DFT results

ZnNiLa2S6 (R-3), at 4 GPa by GGA-PBEsol => computed energy band gap 0.00 eV
Al5Zn2 (C2/m), -3% biaxial strain in the (001) plane by r²SCAN => unit-cell parameter a 9.039 angstrom, unit cell dimension b 2.759 angstrom, unit-cell edge length c 8.677 angstrom, mass density 4.098 g/cc, nearest-neighbor distance averaged over all atoms 2.748 angstrom, shortest Al–neighbor distance in the first coordination shell 2.742 angstrom
HfSSe, two-dimensional (2D) nanosheet by PET-OMat-S (machine-learned potential) => average in-plane Young's modulus of the sheet 67.60 N/m
NbAg2KS4 (I-42m) by PET-OMAD-S (machine-learned potential) (remark: doubtful: it relaxed to a cell whose proportions differ from the given one's by over 8%) => isotropic shear modulus μ (Hill approximation) 8.05 GPa, isotropic Young's modulus in the Voigt–Reuss–Hill (VRH) scheme 22.48 GPa, elastic stiffness constant C11 66.44 GPa, elastic stiffness constant C12 54.56 GPa, elastic stiffness constant C13 33.08 GPa, elastic stiffness constant C33 28.54 GPa
MoVS2Se2 (P-6m2), +0.8% biaxial strain in the (0001) plane by PBE+D3(BJ) => cell volume per atom 18.4 Å³/atom
NbScO4 (Cmmm), on the lattice of GaNbO4 by MACE-MPA-0 (machine-learned potential) => lowest q = 0 optical phonon frequency ν_opt (minus sign if imaginary) -56.28 cm-1
In2ZnSe4 (Aem2), +2.4% biaxial strain in the (001) plane, other dimensions held by SCAN => electron effective mass m* 0.14 m_0
MnP-type NiSi, -1.5% biaxial strain in the (100) plane by r²SCAN => density of states within about 0.2 eV of the Fermi energy 0.270 states/eV per atom
SnW3S5Se3 (P3m1), -1.5% uniaxial strain along [11-20] by GFN1-xTB (tight binding) (remark: doubtful: it relaxed to a cell whose proportions differ from the given one's by over 8%) => density of states within about 0.4 eV of the Fermi energy 0.130 states/eV per atom, ΔE vs. the undeformed cell 1.598 meV per atom, stress along the uniaxial loading direction (positive for tension) -2.292 GPa
CrHf4N5 (I4/m) by HSE => computed energy band gap 0.00 eV
AgYCs2Cl6 (Fm-3m) by PET-OMAD-S (machine-learned potential) => cell volume per atom 29.5 Å³/atom
ZnSe, +1% biaxial strain in the (111) plane by PBEsol+D3(BJ) => computed minimum direct energy gap 1.413 eV; vs observed: unstrained ZnSe (zincblende, F-43m): band gap 2.82 eV (direct)
Y2Ni2BiSb (R3m), -3% biaxial strain in the (0001) plane by GGA-PBE => computed energy band gap 0.15 eV
Zr2N (P42/mnm) by revPBE+SOC => density of states within about 0.2 eV of the Fermi energy 0.508 states/eV per atom
Zn3Pb2SeTe4 (Imm2) by LDA => cell volume per atom 31.7 Å³/atom
Ga2InN3 (I-4m2), -1% biaxial strain in the (001) plane by GFN1-xTB (tight binding) => lowest q = 0 optical phonon frequency ν_opt (minus sign if imaginary) 88.91 cm-1